Simulation summary

With GGA-PBEsol, we obtain for La2Y3LiS8 in P1 a formation energy of -2.11 eV per atom.
With DFT-LDA, we obtain for MgRhCu2 in I4/mmm a formation energy of -0.12 eV per atom.